We ran r2SCAN on Hf3HgB4 (space group P-6m2) and found that its density is 12.69 g cm⁻³, its energy above the convex hull of competing phases is 4 meV per atom, its cohesive energy is 6.37 eV per atom and its total density of states (TDOS) at EF is 0.18 per eV per atom.

We ran r2SCAN on Zn2NBr (space group Pna21) and found that its density is 5.17 g cm⁻³, its energy above the convex hull of competing phases is -105 meV per atom and its cohesive energy is 2.78 eV per atom.